DFT results

| crystal | symmetry | system | theory | result |
|---|---|---|---|---|
| orthorhombic Ti₂NbGeC | Cmcm | - | PBEsol | density 6.57 g/cm³; energy above competing phases -13 meV/atom; states at Fermi level 0.44 per eV per atom |
| orthorhombic ScTi₂Ru₃ (110) surface | Cmmm | - | r2SCAN | work function 3.21 eV |
| orthorhombic NbNiOs | Pnma | - | r2SCAN | volume 14.1 Å³ per atom |
| Cs2TiSnW2O8(AsO4)2 | P3 | (01-14) surface | r2SCAN | surface energy 0.43 J/m² |